Calculations on a freestanding sheet of cadmium(II) iodide with DFT (r2SCAN) yield an electron band mass of 0.48 m_0.